DFT results

- hydroxylated monoclinic ZrO2(001), with 7.5 bridging OH per nm², reaction O-AlMe(OiPr)* + H2O → O-Al(OH)(OiPr)* + CH4 (co-reactant's ligand exchange; following O-H* + AlMe2(OiPr) → O-AlMe(OiPr)* + CH4; the grafted Al is bonded to two O and one OH of the surface), 1.07 nm² cell: r²SCAN+rVV10 length of the new Al-O bond in the product 1.86 Å
- dried amorphous SiO2, with strained, exposed Si and 1.4 free OH per nm², reaction O-H* + AlMe3 → O-AlMe2* + CH4 (first ligand exchange), lateral cell area of 1.45 nm²: r²SCAN+rVV10 (remark: one patch of a glass that a learned potential made) length of the new Al-O bond in the product 1.74 Å